r²SCAN with HSE06 band edges predicts that a substitutional N impurity at the Sn site in SrCaSn (space group Pnma) has an E_ZPL (hole capture, initial charge 0) of 0.39 eV, a relaxation energy E_rel (hole capture, initial charge 0) of 0.26 eV, an average phonon energy ⟨ħω⟩ for hole trapping at a defect of charge 0 of 25 meV, a lower bound on the HR factor for hole capture at charge 0 of 10.3 and a crossing-point barrier for nonradiative multiphonon hole capture by the center in charge state 0 of 0.02 eV.
r²SCAN+rVV10 gives CuTiSn2S5(010) (space group Cmc21) (terminated by Sn over S, S, TiS and Sn) an outward relaxation of surface Sn atoms relative to the slab center of -0.11 Å.